Computed values

PBEsol predicts that an O–vacancy defect pair (O_Se–Vac_W) in 2H-tungsten(IV) selenide (2H polytype, at the measured lattice, charge -2, C1 but nearly Cs symmetry) (remark: the ground state's spin is unsure) has a mean bond length d_O–W from the defect O to its 2 nearest W atoms (72-atom host supercell, 1×1×1 k-mesh) of 1.951 Å.